DFT results

* KSe3Tl (Cmc2_1, orthorhombic): OFR2 ΔH_f -0.57 eV atom⁻¹
* Ca3HfZr2Sb6 (Cm): hybrid DFT (HSE06) ΔH_f -0.87 eV atom⁻¹
* AuCNS (Pnnm, orthorhombic): DFT (r2SCAN) ΔH_f 0.38 eV atom⁻¹
* Se2Te2TiZr (P3m1, trigonal): hybrid DFT (HSE06) (remark: doubtful: it includes the strain energy of another functional's geometry) ΔH_f -1.17 eV atom⁻¹
* BGa3P4 (Amm2, orthorhombic): DFT (r2SCAN) ΔH_f -0.34 eV atom⁻¹
* CuLaSe2 (Pmma, orthorhombic): DFT (r2SCAN) ΔH_f -1.40 eV atom⁻¹
* K3NaZn2Se4 (Cm): DFT (PBEsol) ΔH_f -0.99 eV atom⁻¹
* Ge6SiSn (P3m1, trigonal): DFT (PBEsol) ΔH_f 0.06 eV atom⁻¹